compound & symmetry & case & functional & remark & result \\
\hline
alpha-Al2O3 & R-3c & Ca on Al's site next to Y on Al's site, charge 0, spin 1/2, about C1 symmetry, nucleus: O with 2 Al at 1.84 to 1.91 Å, 1 Y at 2.10 Å and 1 Ca at 2.23 Å, 2.26 Å from the atom with the most spin & DFT-HSE06 & the sign means little, as η is near 1 & ¹⁷O NQCC 4.76 MHz; quadrupolar asymmetry parameter ηQ 0.93 \\
interstitial O near the interfaces of the Hf₀.₅Zr₀.₅O₂/SiO₂ stack on Si(001) & - & 1.5 Å into the amorphous SiO2 from interface 3, the second interface of SiO2 with Hf0.5Zr0.5O2, bonded to 1 O + 1 Si at charge 0, bonded to 2 Si at charge -2 & DFT-HSE06 & one site in one model & net spin moment of the cell at charge -1 1 μ_B; shortest bond distance from the O atom, to a neighbouring Si, charge state -1 1.619 angstrom; intrinsic atomic orbital charge, O atom, q = -1 -0.71 e; peak single-atom spin from Hirshfeld population analysis, on O, in the -1 charge state 0.51 μ_B \\
bare Pd(111) & - & C atom (bonded to 3 H and C; one of 2 alike) of intact adsorbed iPrOH, coverage 0.95 per nm² & RPBE ΔSCF on r²SCAN+rVV10 geometries & not checked against measurements & core-level C 1s binding-energy shift (relative to C bonded to 3 H and C in gaseous iPrOH, a mean over 2 such atoms, after adding the adsorbate-free surface's work function) -1.23 eV \\
HfSiO₄ in the amorphous state & - & reaction Hf-O + CH3OH → Hf-OCH3 + H-O of one molecule with one Hf-O bond, for one 1.87 Å Hf–O bond selected for low product energy, attacked Hf coordinated by 6 O, leaving O by 2 Hf, Hf–O–Hf angle 149° & rev-vdW-DF2 on r²SCAN+rVV10 geometries & the same calculation in r2SCAN+rVV10 missed its lab check on reaction energies; a learned potential made the glass; other bonds change too; the search is unsure in glasses with a metal; the attacked bond doesn't fully break & overall reaction energy from the free gas molecule and guest-free glass to the product (negative if downhill) -1.20 eV \\
gas-phase dissociative electron attachment e⁻ + PMe2(OSiMe3) → PMe2 + OSiMe3⁻ & - & - & CCSD(T)//ωB97X-D3(BJ) & not checked against measurements & Eth (thermochemical, 0 K) 1.32 eV \\
reaction Hf(cyclo[CCHCHCHCH])(NH)Cl* → Hf(NH)Cl* + cyclo[CCHCHCHCH]* on Hf/N-terminated HfN(100) & - & - & harmonic transition-state theory on optB88-vdW//rev-vdW-DF2 & the same calculation in rev-vdW-DF2 missed its lab check on barriers; the saddle has no imaginary mode on a rigid slab; a much lower path may exist; DFT didn't follow the whole path & 200 °C forward rate constant, log10(k/s⁻¹) -9.8; 300 °C forward rate constant, log10(k/s⁻¹) -5.8; 400 °C forward rate constant, log10(k/s⁻¹) -2.9; log10 of the reverse rate coefficient in s⁻¹ per surface site at 300 °C, for unit coverages of the reacting species 2.2 \\
bare tetragonal SrTiO3(001), TiO2-ended & - & ordered monolayer of C6H6O (R-OH → RO* + H*, R = phenyl, H* on a surface anion) & r²SCAN+rVV10 on rev-vdW-DF2 geometries & not checked against measurements; a small difference, which magnifies errors & energy change per molecule added on taking the packing density from 2.20 to 3.30 per nm² (negative if energy is released) -1.6 eV; energy change per molecule added on taking the packing density from 3.30 to 4.95 per nm² (negative if energy is released) -1.6 eV \\
Ru(0001) (clean) & - & band of the rock of CH3 bonded to N (the lower in wavenumber of 2 such; one mode per cell) at the reacting site after the step NMe2* → MeN=CH2* + H* (earlier: NMe2 is adsorbed alone), in-plane cell area of 1.0 nm² & rev-vdW-DF2 & such values missed their lab check in r2SCAN+rVV10; the product may have lower forms & vibrational frequency in the harmonic approximation 1054 cm-1 \\
a-In–Ga–Zn–O with cation ratio In:Ga:Zn = 1:4:1 & - & O atom (bonded to 3 Ga; 3.41 Å from the defect) at an O vacancy holding one H (charge +1; as H on metal; the missing O was bonded to 2 Ga and 1 Zn; nearest metals Zn at 1.6 Å, Ga at 1.7 Å, Ga at 3.1 Å, Ga at 3.1 Å and Ga at 3.3 Å) & HSE06 on r²SCAN geometries & such values missed their lab check; a learned potential made the glass & oxygen-17 quadrupolar coupling C_Q 5.68 MHz \\
supported Bi_4 cluster on W(110) with a half-monolayer (2×1) adlayer of O in 3-fold hollows & - & most stable cluster geometry obtained, surface reaction not included & r²SCAN+rVV10 & this method missed its lab check; a larger cell may hold a lower, longer shape; the flat form isn't level & island binding energy per atom with respect to well-separated adatoms (> 0 if bound) -0.23 eV; E_(N−1) + E1 − EN (adsorbed clusters and isolated adatom) -0.81 eV; average energy per atom needed to remove all atoms of the cluster from the surface to vacuum as free atoms 2.77 eV; E_frag (2 + 2 atoms, fragments adsorbed) -0.79 eV \\
rutile titanium(IV) oxide & - & point defect V_Ti, spin state with total moment 1 μB for defect charge -1 and 0 μB for defect charge -2, metastable form of the defect at charge -2 & DFT-r2SCAN & one charge is never the lowest (negative U); depends on the cell's size & mass-weighted structural difference ΔQ = (Σ mi ΔR_i²)^½ between charge states -1 and -2 2.91 amu^½ Å; maximum ionic displacement between the -1 and -2 charge states 0.20 angstrom \\
Aurivillius-phase SrBi2Ta2O9 & Cmc21 & P on Bi's site, with the pure elements as reservoirs & r²SCAN with HSE06 band edges & not checked against measurements & defect formation enthalpy with the Fermi energy at midgap -2.42 eV; lowest-formation-energy charge state at midgap 2 e \\